Simulation summary

Crystal; Space group; Functional; Remark; Energy of mixing from BaGa and SrGa in the R-3m structure [meV/atom]
BaGa3Sr2; P-1, triclinic; HSE06 hybrid DFT; doubtful: it includes the strain energy of another functional's geometry; -0.716